Task: estimate the r²SCAN result for rhombohedral Ce2CoRu3 (space group R-3m).
Answer: Im ε_inter at ħω = 0.5 eV 91, Im ε_inter at ħω = 0.75 eV 77, Im ε_inter at ħω = 1 eV 65, Im ε_inter at ħω = 1.25 eV 60, Im ε_inter at ħω = 1.5 eV 54 and Im ε_inter at ħω = 2 eV 35

Q: What does r²SCAN give for tetragonal ZnInSn2 (space group P4/mmm)?
A: The plasma energy is 9.28 eV, the r.m.s. Fermi speed is 13.2 ×10⁵ m/s, the resistivity–mean free path product (ρλ) is 7.96 ×10⁻¹⁶ Ω m², the smallest principal plasma frequency is 8.21 eV, the largest principal value of ω_p is 9.77 eV and the resistivity × MFP along the best axis is 7.26 ×10⁻¹⁶ Ω m².

Task: estimate the r²SCAN result for beta-LaNi5H7.
Answer: mean Bader effective charge Q_B of La 1.74 e, mean Bader effective charge Q_B of Ni 0.16 e and mean Bader effective charge Q_B of H -0.36 e

Task: estimate the r²SCAN result for tetragonal Nb3Ru4Zn (space group P4/mmm).
Answer: principal EFG component V_zz at the Ru site 1.72 ×10²¹ V/m², η of the EFG at Ru 0.76, Ru quadrupolar coupling magnitude 19.2 MHz, highest zero-field quadrupole resonance frequency of the Ru nuclei 5.28 MHz, principal EFG component V_zz at the Zn site 0.05 ×10²¹ V/m² and η of the EFG at Zn 0.00

Q: What does r²SCAN give for tetragonal TiVSi2As2 (space group P4mm)?
A: The CIELAB lightness L* is 78, the color coordinate a* is -1, the b* value is -1 and the C*_ab is 1.

Task: estimate the r²SCAN result for monoclinic Ca3Cu2Ag4 (space group C2/m).
Answer: electronic DOS at the Fermi energy 0.35 per eV per atom

Task: estimate the r²SCAN+U result for triclinic Ba2Cu2FeF12 (space group P-1).
Answer: n(F 2p) per atom summed over filled states 5.7 and F 2p-band center vs. VBM (occupied states) -3.18 eV

Task: estimate the r²SCAN+U result for orthorhombic MnTi2NbO8 (space group Cmmm).
Answer: volume 10.8 A^3/atom

Q: What does r²SCAN give for Ta5Nb6Sb (space group Immm)?
A: The DOS(E_F) (with SOC) is 1.15 per eV per atom.

Task: estimate the r²SCAN result for orthorhombic Ag5Au6Zn (space group Cmmm).
Answer: DOS(E_F) (with SOC) 0.28 per eV per atom

Task: estimate the r²SCAN result for orthorhombic La2MgO4 (space group Cmce).
Answer: mean Bader basin volume V_Bader of La 18.3 Å3, mean Bader basin volume V_Bader of Mg 4.3 Å3 and mean Bader basin volume V_Bader of O 13.8 Å3

Task: estimate the r²SCAN result for monoclinic Y2Sc2Rh (space group C2/c).
Answer: mean Bader effective charge Q_B of Y 0.95 e, mean Bader effective charge Q_B of Sc 0.74 e and mean Bader effective charge Q_B of Rh -3.01 e